At the PET-MAD level, Ni4GaSi7 (space group P-43m) (temperature: 1200) shows a difference between the highest and lowest coefficients of linear thermal expansion along the lattice axes over 300–1200 K, from molecular dynamics with a universal machine-learning interatomic potential of 0.0 10⁻⁶/K.
At the PET-MAD level, Ni2RhSi6 (space group Immm, orthorhombic) (temperature: 1200) shows a difference between the highest and lowest coefficients of linear thermal expansion along the lattice axes over 300–1200 K, from molecular dynamics with a universal machine-learning interatomic potential of 4.3 10⁻⁶/K.